Crystal	Space group	Case	Method	Electron-phonon coupling constant λ	Electrons' mean free path at 300 K [nm]
ZrCu3S4	P-43m	on the lattice of TiCu3S4	DFT (r2SCAN)	0.440	2.482